DFT results

Im-3m niobium(110) on P-3m1 CaMg2As2(0001), coincidence cell 3 by r2SCAN+rVV10 (remark: this method failed a lab check: work of separation) => ideal work of separation 1.55 J m-2
P4/nmm NdSF(001) on P21/c La2Si2O7(001) by r2SCAN+rVV10 => ideal work of separation 0.792 J m-2, shortest nearest-neighbor distance across the interface 2.28 Å, interface dipole barrier -0.0611 eV